Calculations on the band of the antisymmetric Si-O stretch of O bonded to two Si (one mode per cell) at the reacting site after the step O-H* + SiMe3(OEt) → O-SiMe2(OEt)* + CH4 on SiO2(101) (α-cristobalite, 4.9 single silanols/nm²) (1.6 nm² cell) with rev-vdW-DF2 (remark: the product may have lower forms) yield a mean bond length ⟨r⟩ of the stretching bonds of 1.620 Å.